Simulation summary

rev-vdW-DF2 run on loss of one Cl atom from adsorbed AlH3Cl to the Al/Ru-terminated RuAl(110) surface, leaving AlH3* and Cl* (remark: the saddle is mainly another motion than the bond's breaking) finished: Al-Cl distance in the transition state (breaking bond) = 2.15 Å, magnitude of the transition state's imaginary frequency (rigid slab) = 62 cm-1, net Bader charge on the adsorbate in the transition state = -0.04 e, zero-point correction to the forward barrier = -0.02 eV